Simulation summary

[DFT (PBEsol)] LuSiB (P-6m2), (0001) surface: surface energy = 1.90 J/m²